When an H atom (neighbours Zn at 1.67 Å (which has 2 O), Zn at 1.75 Å (4 O); nearest O at 2.66 and 2.82 Å; H at 1.80 Å) at an O vacancy holding two H (charge +1; as two H on metals; the missing O was bonded to 1 Ga and 2 Zn; nearest metals Zn at 1.7 Å, Zn at 2.6 Å, Ga at 3.5 Å, Zn at 3.5 Å and Zn at 3.5 Å) in glassy InGaZnO4 is calculated with DFT-r2SCAN (remark: a learned potential made the glass; this form is never the stable one in HSE06), the net s spin on the atom (in its PAW sphere) is 0.121 electrons.